DFT results

crystal, system, theory, result
m-Hf0.5Zr0.5O2 (space group P21/c) with substitutional Ta at 6.25% of cation sites and N at 3.12% of anion sites, "stress-free, Hf15Zr15Ta2O62N2 SQS supercell, one configuration", r2SCAN+rVV10, mean Born effective charge of Ta 5.98 e; mean Born effective charge of Hf 5.23 e; mean Born effective charge of Zr 5.26 e; mean Born effective charge of O -2.63 e; mean Born effective charge of N -3.18 e
monoclinic (P21/c) HfO2 with Ta on 12.5% of the cation sites and N on 6.25% of the anion sites, "stress-free, one quasi-random Hf28Ta4O60N4 cell", r2SCAN+rVV10, mean Born effective charge of Ta 6.03 e; mean Born effective charge of Hf 5.19 e; mean Born effective charge of O -2.61 e; mean Born effective charge of N -3.16 e